Calculated properties

With r2SCAN+SOC, we obtain for a neutral Ti vacancy (V$_{\mathrm{Ti}}$) (site 1 of 2) in TiTaC (space group R3m) (24-atom supercell, referenced to the pure elements) (remark: doubtful: it includes the strain energy of another functional's geometry) an energy of formation of 4.16 eV.